Simulation summary

Calculations on an added Nb atom in Al3Nb [I4/mmm] (having taken the site of one Al, which it pushed off, D022 structure) with PBEsol + dilute-defect thermodynamics (remark: not checked against measurements; may not be converged with the cell's size) yield an effective energy of formation of the defect at low temperature, stoichiometric crystal of 6.18 eV.